Calculated properties

Calculations on tetragonal Rb3CrCl6 [I4/mmm] with PBEsol yield a mass per unit volume of 2.641 g/cm^3, a ⟨d_NN⟩ of 2.580 Å, a unit-cell edge length a of 7.680 Å, a c-axis length of 11.11 Å and a mean radius of the first coordination shell around the chlorine site of 2.332 Å.

Calculations on InAlN2 [P3m1] (on the lattice of InGaN2) with SevenNet-0 (machine-learned potential) yield a wavenumber of the lowest-lying optical phonon at the Brillouin zone centre (negative if imaginary) of 152.2 cm^-1.

Calculations on orthorhombic Pd6Li6Zn2SnGe [Fmm2] with PET-OMat-S (machine-learned potential) yield a G_H of 24.95 GPa and an isotropic Young's modulus in the Voigt–Reuss–Hill (VRH) scheme of 68.04 GPa.

Calculations on rock-salt GaTe [Fm-3m] with rev-vdW-DF2 yield an E_f of -0.23 eV per atom. Experimentally, GaTe (C2/m) has a formation enthalpy of -78 kJ/mol (298 K, calorimetry).

Calculations on hexagonal GST [P-3m1] with LDA yield an E_f of -0.09 eV per atom. As measured, Ge2Sb2Te5 (P-3m1) has a formation enthalpy of -96.16 kJ/mol (layered tetradymite-like, 298 K, silver-saturated, extrapolated from 455-505 K, EMF of galvanic cells).

With PBE, we obtain for orthorhombic Mn2Co2N [Cmmm] (+3% [010]/[100] shear strain) a largest atomic spin magnetic moment of 2.450 Bohr magnetons.

With PBEsol, we obtain for rhombohedral AlPt [R-3m] a V/N of 14.7 Å³/atom.

With PBEsol, we obtain for orthorhombic Sr2HfTiO6 [Amm2] (Amm2 symmetry before relaxation) a compression modulus of 147 GPa.

With PBE, we obtain for a 2D sheet of HfZrSeS3O2 (ε_biax = -2% in plane) a theoretical band-gap energy of 0.93 eV.

Calculations on a 2D sheet of PbSb2Te4 with PET-OMat-S (machine-learned potential) yield an average in-plane Young's modulus of the sheet of 54.85 N/m.

With PBE+U, we obtain for hexagonal Na3Tl3FeO4 [P63mc] a net spin moment of 0.00 Bohr magnetons per atom.

Calculations on half-Heusler TiCoAs [F-43m] (under 2.5 GPa pressure) with PBE (remark: without LO-TO splitting) yield a highest optical phonon frequency at Γ of 286 cm^-1.

Calculations on monoclinic KAg3Se2 [C2/m] (under biaxial strain of -1.5% in the (010) plane) with r2SCAN yield a maximum first-shell Ag–neighbour separation r_max of 3.240 Å and an ε_zz (z normal to the (010) plane) of 1.159 %.

Calculations on hexagonal Zr6MnTe2 [P-62m] (under biaxial strain of -1.5% in the (10-10) plane) with PBE yield a V/N of 21.1 Å³/atom.

With LDA, we obtain for hexagonal Al2S3 (aluminum sulfide) [P61] (under 2 GPa pressure) a V/N of 19.3 Å³/atom.

With PBE, we obtain for a 2D sheet of TaSe2 (tantalum diselenide) a wavenumber of the lowest-lying optical phonon at the Brillouin zone centre (negative if imaginary) of 138.3 cm^-1.